Calculated properties

| Formula | Space group | System | Theory | Net spin moment of the cell [μB] | Largest spin moment on one atom [μB] |
|---|---|---|---|---|---|
| Ba$_{2}$SrTi$_{3}$O$_{9}$ | P3m1 | iron substituting for titanium (Fe$_\text{Ti}$) (site 3 of 3), substituted fraction x = 1/6 | GGA-PBE | 4 | 3.160 |